Computed values

DFT-HSE06 run on GaSb-I, Sn_Ga center finished: distance from the Sn atom to its nearest neighbour, Sb (charge +1) = 2.78 Å, displacement of the Sn atom from the lattice site (charge +1) = 0.04 Å